[AM05] Sr2ZnWO6 in I4/m, K substituting for Sr, 1 in 6 (remark: doubtful: the moment doesn't fit the electron count, so bands are partly filled on this k-mesh): net spin magnetisation per cell = 0.650 Bohr magnetons, maximum site-projected spin moment = 0.043 Bohr magnetons